Calculated properties

| Formula | System | Theory | Remark | Result |
|---|---|---|---|---|
| Rh-for-Ta substitution in amorphous Ta<sub>50</sub>N<sub>32</sub>O<sub>18</sub> | site-averaged | r²SCAN | not checked against measurements; a learned potential made the glass; some hops differ from the host atom's; sites were chosen for an easy hop of the host's atom | E<sub>bind</sub> to an adjacent Ta vacancy (> 0 for attraction) -0.15 eV |
| Na-for-Ta substitution in amorphous Ta<sub>50</sub>Si<sub>20</sub>N<sub>30</sub> | site-averaged | PBEsol on r2SCAN geometries | not checked against measurements; a learned potential made the glass; some hops differ from the host atom's; sites were chosen for an easy hop of the host's atom | E<sub>bind</sub> to an adjacent Ta vacancy (> 0 for attraction) 0.52 eV |
| Ru-for-Ta substitution in amorphous Ta<sub>2</sub>N | site-averaged | RPBE on r2SCAN geometries | not checked against measurements; a learned potential made the glass; some hops differ from the host atom's; only 2 sites gave a value; sites were chosen for an easy hop of the host's atom | E<sub>bind</sub> to an adjacent Ta vacancy (> 0 for attraction) -0.10 eV; relative activation energy for vacancy hopping vs Ta (barrier difference less binding) -0.14 eV |
| In-for-Ta substitution in amorphous Ta<sub>50</sub>Si<sub>20</sub>N<sub>30</sub> | site-averaged | RPBE on r2SCAN geometries | not checked against measurements; a learned potential made the glass; some hops differ from the host atom's; sites were chosen for an easy hop of the host's atom | E<sub>bind</sub> to an adjacent Ta vacancy (> 0 for attraction) 0.69 eV |
| B on Ta's site in amorphous Ru50Ta50 | mean over sites | r²SCAN | not checked against measurements; a learned potential made the glass; some hops differ from the host atom's; only 1 site gave a value; sites were chosen for an easy hop of the host's atom | E<sub>bind</sub> to an adjacent Ta vacancy (> 0 for attraction) 0.40 eV |
| Rh on Ta's site in amorphous TaN | mean over sites | r²SCAN | not checked against measurements; a learned potential made the glass; only 2 sites gave a value; sites were chosen for an easy hop of the host's atom | E<sub>bind</sub> to an adjacent Ta vacancy (> 0 for attraction) -0.52 eV; relative activation energy for vacancy hopping vs Ta (barrier difference less binding) -0.70 eV |
| B on Ta's site in amorphous Ta2N | mean over sites | RPBE on r2SCAN geometries | not checked against measurements; a learned potential made the glass; some hops don't start from their lowest state; some hops differ from the host atom's; only 2 sites gave a value; sites were chosen for an easy hop of the host's atom | E<sub>bind</sub> to an adjacent Ta vacancy (> 0 for attraction) 0.01 eV; relative activation energy for vacancy hopping vs Ta (barrier difference less binding) -0.55 eV |
| Si-for-Ta substitution in amorphous Ta<sub>50</sub>Si<sub>20</sub>N<sub>30</sub> | site-averaged | PBEsol on r2SCAN geometries | not checked against measurements; a learned potential made the glass; some hops differ from the host atom's; only 2 sites gave a value; sites were chosen for an easy hop of the host's atom | E<sub>bind</sub> to an adjacent Ta vacancy (> 0 for attraction) 0.17 eV |